DFT results

Calculations on cyclo[CCHCH(O)CHCHCH]* → cyclo[CCCH(O)CHCHCH]* + H* on Ru(10-15) with harmonic transition-state theory on rev-vdW-DF2 (remark: this method missed its lab check on barriers) yield a log10 of the forward rate constant in s⁻¹ (200 °C) of 11.7, a log10 of the forward rate constant in s⁻¹ (300 °C) of 12.0, a log10 of the forward rate constant in s⁻¹ (400 °C) of 12.2 and a log10 of the backward rate constant in s⁻¹ (300 °C, per site at unit coverages) of 6.7. With harmonic transition-state theory on r2SCAN+rVV10//rev-vdW-DF2, we obtain for the elementary step Rh(CH3CH(CH2)CH3)(CO)2* + H* → Rh(CO)2* + CH3CH(CH3)CH3* over RhAl(110) with mixed Al/Rh termination (remark: the same calculation in rev-vdW-DF2 missed its lab check on barriers) a log10 of the forward rate constant in s⁻¹ (200 °C, per site at unit coverages) of 5.1, a log10 of the forward rate constant in s⁻¹ (300 °C, per site at unit coverages) of 6.5, a log10 of the forward rate constant in s⁻¹ (400 °C, per site at unit coverages) of 7.5 and a log10 of the backward rate constant in s⁻¹ (300 °C, per site at unit coverages) of 0.6. With harmonic transition-state theory on optB88-vdW//rev-vdW-DF2, we obtain for the reaction AlH3(N(CH3)3)* → AlH3* + N(CH3)3* on Al/Ni-terminated NiAl(110) precovered with 1.2 acac per nm² (1.64 nm² cell, acac: acetylacetonate) (remark: the same calculation in rev-vdW-DF2 missed its lab check on clean surfaces' barriers; only an estimate, as no saddle converged; may be too fast, as any rise to the separated fragments isn't counted) a log10 of the forward rate constant in s⁻¹ (200 °C) of 6.2, a log10 of the forward rate constant in s⁻¹ (300 °C) of 7.5, a log10 of the forward rate constant in s⁻¹ (400 °C) of 8.4 and a log10 of the reaction probability per collision from the gas (300 °C, if the layer doesn't block it) of 0.0. With harmonic transition-state theory on optB88-vdW//rev-vdW-DF2, we obtain for Mo(NH3)Br* dissociation to Mo(NH3)* and Br* on the Mo/N termination of β-Mo2N(001) (remark: the same calculation in rev-vdW-DF2 missed its lab check on barriers) a log10 of the forward rate constant in s⁻¹ (200 °C) of 11.4, a log10 of the forward rate constant in s⁻¹ (300 °C) of 11.6, a log10 of the forward rate constant in s⁻¹ (400 °C) of 11.8 and a log10 of the backward rate constant in s⁻¹ (300 °C, per site at unit coverages) of 11.2.